{"compound": "Ta", "space_group": "P42/mnm", "system": "He interstitial (He_i), under 1 bar of He, if no compound forms", "method": "r2SCAN+rVV10 on rescaled r2SCAN geometries", "remark": "not checked against measurements", "log₁₀ solubility of He (He/host atomic ratio) at 100 °C": -49.4, "log₁₀ solubility of He (He/host atomic ratio) at 400 °C": -30.2, "log₁₀ solubility of He (He/host atomic ratio) at 800 °C": -21.3}